## InGaZnO4 quenched into the amorphous state at 270 K ps⁻¹, O atom (bonded to 2 In, 1 Ga and 1 Zn; 3.94 Å from the defect) at interstitial H (charge -1; as a hydroxyl; nearest metals Zn at 2.5 Å, In at 2.7 Å, Ga at 2.9 Å, In at 3.0 Å and In at 3.0 Å)
LAK on r2SCAN geometries results
remark: such values missed their lab check; a learned potential made the glass; it may ionize in a larger cell; metals trap two of the electrons, and in HSE06 such forms are almost never as stable as charge +1
quadrupole coupling C_Q of ¹⁷O: 3.00 MHz

## amorphous 5:1:3 indium-gallium-zinc oxide, O atom (bonded to 1 In, 1 Ga and 2 Zn; 3.79 Å from the defect) at interstitial H (charge -1; as a hydroxyl; nearest metals Ga at 2.4 Å, In at 2.4 Å, In at 2.7 Å, Ga at 2.9 Å and In at 2.9 Å)
LAK on r2SCAN geometries results
remark: such values missed their lab check; a learned potential made the glass; the structure isn't a minimum in HSE06; metals trap two of the electrons, and in HSE06 such forms are almost never as stable as charge +1; includes a lasting rearrangement of the glass
quadrupole coupling C_Q of ¹⁷O: 2.46 MHz

## amorphous 1:1:4 indium-gallium-zinc oxide, O atom (bonded to 2 Ga and 2 Zn; to 1 Ga and 3 Zn without the defect; 2.40 Å from the defect) at an O vacancy holding one H (charge +1; as H on metal; the missing O was bonded to 1 Ga and 3 Zn; nearest metals Ga at 1.7 Å, Zn at 1.9 Å, Zn at 2.5 Å, Zn at 2.6 Å and Zn at 3.2 Å)
LAK on r2SCAN geometries results
remark: such values missed their lab check; a learned potential made the glass; includes a lasting rearrangement of the glass
quadrupole coupling C_Q of ¹⁷O: -2.33 MHz

## amorphous 1:1:2 indium-gallium-zinc oxide, O atom (neighbours Zn at 1.96 Å (which has 4 O), Zn at 2.07 Å (4 O), In at 2.08 Å (5 O), In at 2.15 Å (5 O); 2.89 Å from the defect) at interstitial H (charge -1; as H on metal; nearest metals Ga at 1.6 Å, Zn at 2.1 Å, Zn at 3.0 Å, In at 3.2 Å and Zn at 3.3 Å)
HSE06 on r2SCAN geometries results
remark: such values missed their lab check; a learned potential made the glass; usually not the lowest form at this charge; includes a lasting rearrangement of the glass
quadrupole coupling C_Q of ¹⁷O: 2.77 MHz
field-gradient asymmetry η: 0.24